Simulation summary

LDA gives Nb2AsP in Imm2 (-0.5% uniaxial strain along [100]) (remark: doubtful) a N(E) within ~0.2 eV of E<sub>F</sub> of 0.188 states/eV per atom. LDA predicts that TiNb<sub>2</sub>Mo<sub>5</sub> in #8 (-2.4% biaxial strain in the (001) plane) has a N(E) within ~0.2 eV of E<sub>F</sub> of 0.646 states/eV per atom. PBE gives WMo in #65 (+1.6% uniaxial strain along [001], other dimensions held) a N(E) within ~0.2 eV of E<sub>F</sub> of 0.555 states/eV per atom, a mean Fermi velocity ⟨v<sub>F</sub>⟩ of 7.516 10⁵ m/s and a tension-positive uniaxial stress of 6.791 GPa. PBEsol predicts that TiFePt<sub>2</sub>Ni<sub>4</sub> in #47 has a N(E) within ~0.2 eV of E<sub>F</sub> of 0.568 states/eV per atom, a spin polarisation near the Fermi level of -41.35 % and a maximum local spin moment of 3.146 Bohr magnetons. LDA (VWN) gives V<sub>4</sub>Ag<sub>5</sub> in #139 a N(E) within ~0.2 eV of E<sub>F</sub> of 0.651 states/eV per atom. PBEsol predicts that BaHfAl<sub>4</sub> in #216 (+2% biaxial strain in the (111) plane, other dimensions held) has a N(E) within ~0.2 eV of E<sub>F</sub> of 0.744 states/eV per atom. revPBE gives PtNi<sub>3</sub>Si<sub>4</sub> in #6 (-1% biaxial strain in the (001) plane) a N(E) within ~0.2 eV of E<sub>F</sub> of 0.308 states/eV per atom, a strain-induced change in total energy of 2.451 meV/atom and a ⟨σ<sub>∥</sub>⟩ (tension positive) of -2.916 GPa. LDA predicts that Ti<sub>2</sub>HgC<sub>2</sub> in #99 (+1.5% uniaxial strain along [110], other dimensions held) has a N(E) within ~0.2 eV of E<sub>F</sub> of 0.313 states/eV per atom. PBE predicts that Co2Cu2AlGaAs2 in Pm (+1.2% biaxial strain in the (100) plane) has a N(E) within ~0.2 eV of E<sub>F</sub> of 0.417 states/eV per atom, a strain-induced change in total energy of 1.680 meV/atom and a ⟨σ<sub>∥</sub>⟩ (tension positive) of 1.685 GPa. r2SCAN gives MnCoPdNi in #25 a N(E) within ~0.2 eV of E<sub>F</sub> of 0.523 states/eV per atom, a mean Fermi velocity ⟨v<sub>F</sub>⟩ of 4.449 10⁵ m/s, a spin polarisation near the Fermi level of -46.94 % and a maximum local spin moment of 3.721 Bohr magnetons. rSCAN predicts that aluminum antimonide in #187 (on the lattice of InSb) has a N(E) within ~0.2 eV of E<sub>F</sub> of 0.525 states/eV per atom. PBEsol predicts that face-centered cubic gold (at 2.5 GPa) has a N(E) within ~0.2 eV of E<sub>F</sub> of 0.282 states/eV per atom, a mean Fermi velocity ⟨v<sub>F</sub>⟩ of 13.42 10⁵ m/s and a melting temperature T<sub>m</sub> of 1218 K. When Au (Fm-3m) at ambient pressure is measured, the melting point is 1063 °C (bulk). WC gives a freestanding sheet of Ti<sub>2</sub>Te<sub>3</sub>S (-3% biaxial strain in its plane) a N(E) within ~0.2 eV of E<sub>F</sub> of 0.715 states/eV per atom, a strain-induced change in total energy of 16.60 meV/atom and an average in-plane stress (tensile positive) of -2.430 N/m. LDA predicts that CuCd<sub>4</sub>As<sub>3</sub> in #187 (at 2 GPa) has a N(E) within ~0.2 eV of E<sub>F</sub> of 0.338 states/eV per atom. LDA predicts that manganese arsenide in #62 (-1% biaxial strain in the (001) plane) has a N(E) within ~0.2 eV of E<sub>F</sub> of 0.556 states/eV per atom, a spin polarisation near the Fermi level of -24.53 % and a maximum local spin moment of 1.873 Bohr magnetons. In experiments on unstrained MnAs (NiAs type, P63/mmc), the ordered moment is 3.5 μB (powder, for Mn, 130 K, magnetic form factor extrapolated to zero scattering vector, neutron diffraction). AM05+U gives DyPtBi in #216 (+1% biaxial strain in the (001) plane, other dimensions held) (remark: doubtful: the cells may be in different spin or electronic states, so their differences needn't come from the stated change) a N(E) within ~0.2 eV of E<sub>F</sub> of 0.107 states/eV per atom, a spin polarisation near the Fermi level of -34.22 % and a maximum local spin moment of 4.967 Bohr magnetons. r2SCAN predicts that rock-salt gallium arsenide has a N(E) within ~0.2 eV of E<sub>F</sub> of 0.534 states/eV per atom, a mean Fermi velocity ⟨v<sub>F</sub>⟩ of 9.180 10⁵ m/s, a shear modulus (VRH average) of 31.08 GPa, a Hill-averaged Young's modulus of 83.15 GPa, an energy difference ΔE with respect to the zincblende phase of 404.7 meV/atom and a Poisson's ratio ν<sub>H</sub> in the Hill approximation of 0.338. When GaAs (F-43m) is measured, the Young's modulus is 119 GPa (single crystal) and the Poisson's ratio is 0.24. When GaAs (zincblende, F-43m) is measured, the shear modulus is 48.8 GPa (isotropic polycrystal average). PBEsol predicts that V<sub>3</sub>CdN in #221 has a N(E) within ~0.2 eV of E<sub>F</sub> of 1.435 states/eV per atom, a maximum local spin moment of 0.011 Bohr magnetons and a spin polarisation near the Fermi level of 6.93 %. PBE gives titanium disilicide in #225 a N(E) within ~0.2 eV of E<sub>F</sub> of 1.110 states/eV per atom, a mean Fermi velocity ⟨v<sub>F</sub>⟩ of 3.384 10⁵ m/s and a maximum local spin moment of 0.000 Bohr magnetons. LDA predicts that Hf<sub>4</sub>TiN<sub>5</sub> in #139 (+1% biaxial strain in the (001) plane, other dimensions held) has a N(E) within ~0.2 eV of E<sub>F</sub> of 0.358 states/eV per atom, a strain-induced change in total energy of 5.455 meV/atom and a ⟨σ<sub>∥</sub>⟩ (tension positive) of 7.498 GPa. PBEsol gives MnP-type platinum silicide (+1% biaxial strain in the (001) plane) a N(E) within ~0.2 eV of E<sub>F</sub> of 0.240 states/eV per atom. LDA gives simple cubic silicon (+2% biaxial strain in the (111) plane) a N(E) within ~0.2 eV of E<sub>F</sub> of 0.442 states/eV per atom, a mean Fermi velocity ⟨v<sub>F</sub>⟩ of 12.61 10⁵ m/s, a strain-induced change in total energy of 4.640 meV/atom and a ⟨σ<sub>∥</sub>⟩ (tension positive) of 1.745 GPa. PBEsol gives rhombohedral trinickel diselenide in #155 a N(E) within ~0.2 eV of E<sub>F</sub> of 0.443 states/eV per atom. optB88-vdW predicts that TaSi<sub>2</sub>C<sub>3</sub> in #156 has a N(E) within ~0.2 eV of E<sub>F</sub> of 0.321 states/eV per atom.